[DFT (r2SCAN)] copper antimony ditelluride (R3m): electronic density of states near the Fermi level (within about 0.2 eV) = 0.392 states/eV per atom, mean Fermi velocity ⟨v_F⟩ = 4.098 10⁵ m/s
[DFT (r2SCAN)] face-centered cubic iridium: electronic density of states near the Fermi level (within about 0.2 eV) = 0.904 states/eV per atom, mean Fermi velocity ⟨v_F⟩ = 7.981 10⁵ m/s, modulus of rigidity (Hill average) = 239.5 GPa, Young's modulus E in the Hill approximation = 593.3 GPa, elastic tensor component C11 = 635.5 GPa, elastic tensor component C12 = 250.0 GPa [experimental value: shear modulus 220.6 GPa, Young's modulus 528 GPa (fcc), C11 580 GPa (fcc, 298 K), C12 249 GPa (fcc)]
[DFT (PBE)] elemental iron (Fm-3m) (remark: doubtful): electronic density of states near the Fermi level (within about 0.2 eV) = 1.702 states/eV per atom, mean Fermi velocity ⟨v_F⟩ = 3.600 10⁵ m/s, modulus of rigidity (Hill average) = 178.0 GPa, Young's modulus E in the Hill approximation = 441.7 GPa, elastic tensor component C11 = 428.6 GPa, elastic tensor component C12 = 212.3 GPa [experimental value: Fe (Im-3m): shear modulus 82 GPa (polycrystal, electrolytic), Young's modulus 210 GPa (welded)]
[DFT (r2SCAN)] ZrNbN2 (P4/mmm), -3% uniaxial strain along [110], other dimensions held: electronic density of states near the Fermi level (within about 0.2 eV) = 0.414 states/eV per atom, elastic strain energy = 22.19 meV/atom, uniaxial stress (tension positive) = -22.07 GPa
[DFT (PBEsol)] CaHfFe4 (F-43m): electronic density of states near the Fermi level (within about 0.2 eV) = 0.788 states/eV per atom, DOS spin polarization near E_F = 21.74 %, maximum spin magnetic moment on a single atom = 1.628 Bohr magnetons
[DFT (PBE)] AgAuSn2 (P-3m1), using the AgCuSn2 cell parameters: electronic density of states near the Fermi level (within about 0.2 eV) = 0.337 states/eV per atom, mean Fermi velocity ⟨v_F⟩ = 10.86 10⁵ m/s, direction-averaged ω_p = 7.567 eV, Drude plasma frequency for light polarized in the basal plane = 7.983 eV, Drude ħω_p (c-axis component) = 6.658 eV, ρ × λ (directional average) = 10.21 10⁻¹⁶ Ω m²
[DFT (r2SCAN)] AuMnSi (F-43m): electronic density of states near the Fermi level (within about 0.2 eV) = 0.246 states/eV per atom, mean Fermi velocity ⟨v_F⟩ = 9.131 10⁵ m/s, DOS spin polarization near E_F = 47.08 %, maximum spin magnetic moment on a single atom = 4.093 Bohr magnetons
[r2SCAN+rVV10] ordered NbS0.5Se1.5 (P3m1): electronic density of states near the Fermi level (within about 0.2 eV) = 0.874 states/eV per atom
[DFT (r2SCAN)] AuAg3Sn4 (C2/m): electronic density of states near the Fermi level (within about 0.2 eV) = 0.369 states/eV per atom
[DFT (r2SCAN)] HfNbC2 (P4/mmm): electronic density of states near the Fermi level (within about 0.2 eV) = 0.285 states/eV per atom, mean Fermi velocity ⟨v_F⟩ = 7.454 10⁵ m/s
[DFT (PBEsol)] ordered Hf0.75Ti0.25N (R-3m), +2.4% biaxial strain parallel to (10-10), zero out-of-plane strain: electronic density of states near the Fermi level (within about 0.2 eV) = 0.331 states/eV per atom, elastic strain energy = 25.46 meV/atom, mean biaxial stress (tension positive) = 14.51 GPa
[DFT (PBEsol)] Ba2HfReO6 (P4/mmm), [110]–[001] shear strain: +3.38%: electronic density of states near the Fermi level (within about 0.2 eV) = 0.264 states/eV per atom
[DFT (PBEsol)] TiMoN2 (P6_3/mmc), P = 16 GPa: electronic density of states near the Fermi level (within about 0.2 eV) = 0.575 states/eV per atom
[DFT (PBEsol)] MnP-type chromium monophosphide, (001) in-plane biaxial strain of -0.75%: electronic density of states near the Fermi level (within about 0.2 eV) = 0.824 states/eV per atom, elastic strain energy = 1.836 meV/atom, mean biaxial stress (tension positive) = -3.157 GPa
[DFT (PBEsol)] perovskite Ti3AlC, P = 4 GPa: electronic density of states near the Fermi level (within about 0.2 eV) = 0.561 states/eV per atom, direction-averaged ω_p = 3.181 eV, ρ × λ (directional average) = 15.63 10⁻¹⁶ Ω m²
[DFT (PBE)] MoCo2 (Fd-3m), (001) in-plane biaxial strain of +2.4%: electronic density of states near the Fermi level (within about 0.2 eV) = 1.553 states/eV per atom, DOS spin polarization near E_F = -34.18 %, maximum spin magnetic moment on a single atom = 0.837 Bohr magnetons